DFT results

At the r2SCAN level, the (01-12) surface of ThZr2Fe9 [R-3m] shows a work function of 3.93 eV.
At the r2SCAN level, a (111) slab of Pd<sub>3</sub>Se [#63] shows a surface energy of 0.87 J/m2.
According to the study of doping limits (r2SCAN+rVV10, against HSE06's band edges), C<sub>6</sub>N<sub>4</sub> [#14] has a n-type doping limit below the conduction-band bottom of -1.26 eV, a p-type doping limit above the valence-band top of 0.93 eV and a higher doping limit of 0.93 eV.
At the r2SCAN+rVV10 level, Er6CoTe2 [Amm2] shows a formation energy of -0.73 eV/atom.
At the r2SCAN level, Ti<sub>4</sub>MgN<sub>5</sub> [#71] (remark: 100% if the elements aren't told apart) shows a share of the equilibrium shape on its main form of face of 67 %.
According to r2SCAN, hexagonal GeSb4Te7 [P-3m1] has a net magnetic moment of 0.00 μB/atom.
At the r2SCAN level, IrSnO<sub>4</sub> [#65] shows an elongation of the equilibrium shape of 1.03, a flatness of the equilibrium shape of 1.42, a share of the equilibrium shape on its main form of face of 31 %, a mean surface energy of the equilibrium shape of 1.631 J/m², a formation energy of a 5 nm particle of -1.163 eV per atom and a sphericity of the equilibrium shape of 0.92.
According to r2SCAN+rVV10, YZrBi [I4/mmm] has a largest atomic moment of 0.34 μB, a magnetisation of 0.00 T, a size of the spin polarisation at Fermi level of 0.00 % and a lead of parallel spins over the best other order of -7 meV per magnetic atom.